Computed values

r²SCAN gives Co2PtNi2Al5 (space group P4/mmm) a density of states within about 0.2 eV of the Fermi energy of 0.399 states/eV per atom. SG4 gives orthorhombic ScRhAs(001) (space group #62) (15.0 Å slab) a density of states within about 0.2 eV of the Fermi energy of 0.776 states/eV per atom. HSE06 predicts that the (010) surface of Y7Pd2Se2 (space group Imm2) (7.6 Å film) has a density of states within about 0.2 eV of the Fermi energy of 0.974 states/eV per atom. PBEsol gives orthorhombic Sc3FeC4(010) (space group #71) (8.6 Å slab) a density of states within about 0.2 eV of the Fermi energy of 0.588 states/eV per atom, a spin polarization around the Fermi energy of -12.77 % and a highest spin moment of any atom of 0.584 μ_B. HSE06 predicts that tetragonal Ti2Mo2N3 (space group #139) has a density of states within about 0.2 eV of the Fermi energy of 0.301 states/eV per atom. HSE06 gives trigonal Ti3TaSn2 (space group #164) a density of states within about 0.2 eV of the Fermi energy of 0.538 states/eV per atom. HSE06 predicts that tetragonal FeCuAl(100) (space group #129) (7.3 Å slab) has a density of states within about 0.2 eV of the Fermi energy of 0.197 states/eV per atom, a spin polarization around the Fermi energy of 36.21 % and a highest spin moment of any atom of 3.094 μ_B. r²SCAN predicts that the (10-10) surface of Ta2RuFe3 (space group P63/mmc) (8.2 Å film) has a density of states within about 0.2 eV of the Fermi energy of 0.897 states/eV per atom, a spin polarization around the Fermi energy of -2.72 % and a highest spin moment of any atom of 3.139 μ_B. HSE06 gives orthorhombic Ba3Ge4(100) (space group #71) (8.5 Å slab) a density of states within about 0.2 eV of the Fermi energy of 0.231 states/eV per atom. PBEsol+SOC predicts that orthorhombic GdRu2B2 (space group #70) has a density of states within about 0.2 eV of the Fermi energy of 0.391 states/eV per atom, a highest spin moment of any atom of 6.744 μ_B and a magnitude of the largest atomic orbital magnetic moment of 0.045 μ_B. LDA gives tetragonal MgScZr2(110) (space group #99) (11.1 Å slab) a density of states within about 0.2 eV of the Fermi energy of 1.580 states/eV per atom. r²SCAN predicts that the (10-11) surface of Ta6Co7 (space group R-3m) (8.2 Å film) has a density of states within about 0.2 eV of the Fermi energy of 1.280 states/eV per atom. PBEsol predicts that Ti2Nb2C3 (space group C2/m) has a density of states within about 0.2 eV of the Fermi energy of 0.380 states/eV per atom, a Voigt–Reuss–Hill shear modulus of 135.3 GPa, a Hill-averaged Young's modulus of 338.1 GPa, a Hill-averaged Poisson ratio of 0.249, a vL (polycrystal) of 7.956 km s⁻¹ and a shear sound speed (polycrystalline) of 4.598 km s⁻¹. PBEsol gives trigonal Ni2Cu7 (space group #162) a density of states within about 0.2 eV of the Fermi energy of 0.530 states/eV per atom, a Voigt–Reuss–Hill shear modulus of 68.78 GPa, a Hill-averaged Young's modulus of 183.4 GPa, a single-crystal elastic constant C11 of 304.2 GPa, a single-crystal elastic constant C12 of 137.2 GPa and a single-crystal elastic constant C13 of 111.0 GPa. PBEsol predicts that rhombohedral UPt(11-20) (space group #166) (5.7 Å slab) has a density of states within about 0.2 eV of the Fermi energy of 2.294 states/eV per atom, a spin polarization around the Fermi energy of 38.08 % and a highest spin moment of any atom of 1.513 μ_B. LDA predicts that tetragonal CaRhBi2(100) (space group #129) (9.0 Å slab) has a density of states within about 0.2 eV of the Fermi energy of 0.350 states/eV per atom. r²SCAN gives monoclinic Ni2AlP(010) (space group #14) (8.2 Å slab) a density of states within about 0.2 eV of the Fermi energy of 0.490 states/eV per atom. HSE06 gives tetragonal SrIrBN (space group #129) a density of states within about 0.2 eV of the Fermi energy of 0.273 states/eV per atom. r²SCAN gives tetragonal PtPd3Au2(101) (space group #123) (13.6 Å slab) a density of states within about 0.2 eV of the Fermi energy of 1.198 states/eV per atom. PBEsol gives hexagonal Nb4ZnSnC2 (space group #187) a density of states within about 0.2 eV of the Fermi energy of 0.493 states/eV per atom, a Voigt–Reuss–Hill shear modulus of 98.58 GPa, a Hill-averaged Young's modulus of 248.8 GPa, a single-crystal elastic constant C11 of 311.9 GPa, a single-crystal elastic constant C12 of 99.82 GPa and a single-crystal elastic constant C13 of 120.8 GPa. PBEsol predicts that tetragonal YRu2GeSi (space group #107) has a density of states within about 0.2 eV of the Fermi energy of 0.540 states/eV per atom, a Voigt–Reuss–Hill shear modulus of 72.58 GPa, a Hill-averaged Young's modulus of 188.4 GPa, a single-crystal elastic constant C11 of 247.0 GPa, a single-crystal elastic constant C12 of 112.3 GPa and a single-crystal elastic constant C13 of 113.0 GPa. HSE03 gives tetragonal VHfTaC3(110) (space group #107) (4.4 Å slab) a density of states within about 0.2 eV of the Fermi energy of 0.350 states/eV per atom. HSE06 gives tetragonal Rb(001) (space group #139) (21.3 Å slab) a density of states within about 0.2 eV of the Fermi energy of 0.882 states/eV per atom. HSE06 predicts that monoclinic AlCu(010) (space group #11) (10.0 Å slab) has a density of states within about 0.2 eV of the Fermi energy of 0.297 states/eV per atom. HSE06 gives trigonal Ta5Mo (space group #164) a density of states within about 0.2 eV of the Fermi energy of 0.899 states/eV per atom. LDA predicts that cubic TaCoNiAl(110) (space group #216) (4.2 Å slab) has a density of states within about 0.2 eV of the Fermi energy of 1.173 states/eV per atom. r²SCAN gives the (110) surface of Rh3Cu4 (space group I4/mmm) (5.7 Å film) a density of states within about 0.2 eV of the Fermi energy of 1.371 states/eV per atom. mBEEF predicts that the (10-11) surface of Pt2Sn3 (space group R-3c) (11.1 Å film) (remark: doubtful) has a density of states within about 0.2 eV of the Fermi energy of 0.519 states/eV per atom. LDA gives the (001) surface of AuAsTe (space group C2/m) (13.1 Å film) a density of states within about 0.2 eV of the Fermi energy of 0.133 states/eV per atom. r²SCAN predicts that orthorhombic Cu2InSn(100) (space group #59) (4.1 Å slab) (remark: doubtful) has a density of states within about 0.2 eV of the Fermi energy of 0.567 states/eV per atom. PBEsol predicts that orthorhombic Y2Rh2In(010) (space group #71) (5.8 Å slab) has a density of states within about 0.2 eV of the Fermi energy of 0.765 states/eV per atom. r²SCAN gives tetragonal Mg4Ag3(100) (space group #139) (8.3 Å slab) a density of states within about 0.2 eV of the Fermi energy of 0.317 states/eV per atom.